1. MgVO2 (space group C2/m), +2% uniaxial strain along [100], other dimensions held: LC-ωPBE maximum phonon frequency at Γ (simulation cell) 571.8 cm⁻¹, maximum spin magnetic moment on a single atom 2.398 Bohr magnetons, elastic strain energy 3.661 meV/atom, stress along the uniaxial loading direction (positive for tension) 5.971 GPa